First-principles data

Formula; Space group; Case; Functional; Remark; Result; experiment
fcc scandium; -; -; GGA-PBE; -; compression modulus 52 GPa; Sc (hcp, P63/mmc): bulk modulus 54.6 GPa
TiNbCN; R3m; neutral H interstitial, 28-atom cell, from the pure elements; PET-OMat-S (machine-learned potential); -; defect formation energy 1.55 eV; -
W2C; Pbcn; Cl substituting for C, 1 in 8; GGA-PBEsol; -; density of states within about 0.4 eV of the Fermi energy 0.490 states/eV per atom; -
B2 ruthenium aluminide; No. 221; (1 1 0) surface, film 12.6 angstroms in thickness; GGA-PBE; -; surface energy γ 2.28 J m-2; -
galena (lead sulfide); -; (1 1 0) surface, film 6.4 angstroms in thickness; r2SCAN meta-GGA; doubtful: it includes the strain energy of another functional's geometry; surface energy γ 0.67 J m-2; -
tetragonal MgHg2Te3; No. 119; (1 0 0) surface, film 9.2 angstroms in thickness; r2SCAN meta-GGA; -; electron affinity χ 4.13 eV; -
rhombohedral TiNbC2; No. 166; -; r2SCAN meta-GGA; -; average volume per atom 10.7 Å³ per atom; -
orthorhombic PtPdZn2; No. 47; -; SevenNet-0 (machine-learned potential); -; average volume per atom 14.6 Å³ per atom; -
monoclinic ordered Hf0.5Zr0.5O2; No. 12; neutral O-site vacancy (next to 3 Zr), periodic cell with 36 atoms; GGA-PBEsol; -; "average nearest-neighbor outward relaxation at the defect site -0.006 Å; maximum atomic displacement in the host lattice 0.065 Å"; -
thenardite (sodium sulfate); -; (0 0 1) surface, film 15.6 angstroms in thickness; HSE06@PBE; -; ionization energy 8.36 eV; -
InN; F-43m; (110) surface, 14.1 Å film; GGA-PBE; -; electron affinity χ 4.82 eV; InN (P63mc): electron affinity 5.8 eV
orthorhombic TaWSi4; No. 65; (0 1 0) surface, film 15.9 angstroms in thickness; MACE-MPA-0 (machine-learned potential); -; surface energy γ 2.02 J m-2; -
D022 vanadium trialuminide; -; neutral interstitial N, V-rich limit, 36-atom supercell; r2SCAN meta-GGA; doubtful: it includes the strain energy of another functional's geometry; defect formation energy 0.23 eV; -
In4GaAlN6; P3m1; O substituting for N (site 4 of 6), 1 in 18; GGA-PBEsol; -; "unit cell dimension a 3.400 Å; lattice constant c 16.78 Å; mean dopant-site bond length (CN = 4) 2.136 Å; relative variation of the volume per atom 0.439 %"; -
tetragonal ordered GaSb0.5P0.5; No. 115; -; GGA-PBEsol; -; average volume per atom 24.1 Å³ per atom; -
orthorhombic Ni2GaSb; No. 31; -; PET-OMat-S (machine-learned potential); -; average volume per atom 15.4 Å³ per atom; -
MgTaNbO6; P-421m; (100) surface, 9.5 Å film; GGA-PBEsol; -; ionization energy 7.99 eV; -
cubic CuAg3; No. 221; -; EAM (force field); -; θ_D from elastic constants 252.4 K; -
orthorhombic Ge5Si; No. 44; (0 1 0) surface, 18.2 Å thick hydrogen-passivated film; r2SCAN meta-GGA; -; calculated minimum direct band gap 1.078 eV; -
orthorhombic Pb2Sn2SeS3; No. 42; -; PET-OMAD-S (machine-learned potential); doubtful: the cell and its end members may not have kept one structure; mixing energy relative to PbSnS2 and PbSnSe2 in the Pmm2 structure 2.280 meV per atom; -
monoclinic Li2ScBiS4; No. 12; (0 1 0) surface, film 5.7 angstroms in thickness; PET-OMat-S+D3(BJ) (machine-learned potential); -; surface energy γ 1.08 J m-2; -
Mg3Al2O6; R3m; -; GGA-PBE; -; "calculated max. energy gap near E_F 3.645 eV; calculated HOMO-LUMO gap 3.645 eV"; -
monoclinic ScInGaN3; No. 8; -; MACE-MPA-0 (machine-learned potential); -; "G_Hill 50.32 GPa; aggregate Young's modulus Y (VRH) 132.9 GPa; highest phonon frequency at q = 0 for the cell used in the calculation 617.9 1/cm"; -
hexagonal Fe2AsI; No. 187; -; GGA-PBEsol; -; compression modulus 52 GPa; -
monoclinic FeNiB2; No. 11; (0 1 0) surface, film 7.5 angstroms in thickness; GGA-PBEsol; doubtful; surface energy γ 3.30 J m-2; -
Ge3Si7; Cm; neutral Si vacancy (site 1 of 7), 30-atom cell, Si-rich; GGA-PBE; -; defect formation energy 3.42 eV; -
monoclinic GeSi2N4; No. 11; neutral N-site vacancy (site 3 of 4), periodic cell with 28 atoms; AM05; doubtful; "net spin magnetic moment per cell 0.458 Bohr magnetons; largest local spin magnetic moment μ_spin 0.065 Bohr magnetons"; -
tetragonal Pd5CdSe; No. 123; neutral Pd-site vacancy (12-fold site), periodic cell with 28 atoms; GGA-PBE; -; "average nearest-neighbor outward relaxation at the defect site -0.018 Å; maximum atomic displacement in the host lattice 0.073 Å"; -
monoclinic ordered Sc0.75Al0.25N; No. 11; -; GGA-PBEsol; -; average volume per atom 10.5 Å³ per atom; -
Sn3GeO8; P2; In substituting for Sn (site 1 of 3), 1 in 6; GGA-PBEsol; -; energy of substitution 2.20 eV; -
cassiterite (tin dioxide); -; neutral Sn-site vacancy, periodic cell with 24 atoms; GGA-PBEsol; -; "net spin magnetic moment per cell 3.99 Bohr magnetons; largest local spin magnetic moment μ_spin 0.562 Bohr magnetons"; -
rhombohedral Ca3La3Pb2; No. 166; neutral Pb-site vacancy (site 2 of 2), 32-atom supercell, referenced to the pure elements; r2SCAN+SOC; doubtful: it includes the strain energy of another functional's geometry; defect formation energy 3.64 eV; -